First-principles data

* α-cristobalite SiO2(101) surface with 4.9 single silanol groups per nm², band of the Si-O stretch of OH bonded to Si (mixed with the motion of the slab's own bonds; bend of OH bonded to Si; the higher in wavenumber of 2 such; 6 modes per cell) at the reacting site after the step Hf-O-H* + HfCl4 → Hf-O-HfCl3* + HCl (earlier: HfCl4 binds at O-H and loses Cl as HCl, then H2O replaces the grafted group's Cl with OH, releasing HCl (three times)), lateral cell size 1.6 nm²: rev-vdW-DF2 (remark: such values missed their lab check in r2SCAN+rVV10; the product may have lower forms) intensity-weighted band center in the harmonic approximation 949 cm-1
* monoclinic HfO2 in P21/c, monoclinic, Nb at the Hf position next to C at the O position, most stable configuration of each charge state: DD-r²SCAN (remark: not checked against measurements) relaxation volume at charge +2, Fermi level at the top of the valence band -0.2 Å³, relaxation volume ΔV_rel of the +2 charge state, Fermi energy at the conduction band edge 2.3 Å³
* diamond cubic Si in Fd-3m, cubic, H interstitial next to Pt at a substitutional site, most stable configuration of each charge state: HSE06 P_min (q = +1, E_F at VBM), lowest principal value of the elastic dipole tensor P_ij (P > 0 for expansion) -4.1 eV, middle eigenvalue of the elastic dipole tensor, charge state +1, E_F at the valence band maximum (positive for lattice expansion) -4.0 eV, largest eigenvalue of the defect force-dipole tensor at charge +1, with the Fermi level at the valence band edge (positive when the defect expands the lattice) 9.8 eV